Computed values

According to DFT-r2SCAN, a Pt atom occupying a Sn lattice site (Pt(Sn)) in A15 Nb₃Sn (space group Pm3̄n) (1 in 8) has a substitution energy of -0.72 eV.

At the DFT-HSE06 level, tetragonal KCaAs (space group P4/nmm) shows a volume of 33.6 Å³ per atom.